Computed values

PtSc₂Si₃ [Fmmm, orthorhombic] by DFT (r2SCAN) → bare intraband plasma frequency ħω_p 3.32 eV, minimum unscreened plasma energy over polarizations 2.64 eV, fraction of incident sunlight absorbed by an opaque specimen 50 %, T_vis of a 10 nm film 20 %, average interband contribution to Im(ε) in the 800–2500 nm range 19